Simulation summary

| formula | system | method | remark | (+2/+1) charge transition level above the VBM of Al0.25Ga0.75N [eV] | (+1/0) charge transition level above the VBM of Al0.25Ga0.75N [eV] |
|---|---|---|---|---|---|
| nitrogen-vacancy–fluorine complex near the interface of Al2O3-capped Al0.25Ga0.75N(0001) | 4.0 Å into the Al0.25Ga0.75N from interface 1, the Ga face, (0001), of Al0.25Ga0.75N against Al2O3 | DFT-r2SCAN | one site in one model; a metastable level in HSE06; the same calculation in HSE06 missed its lab check | 2.16 | 1.66 |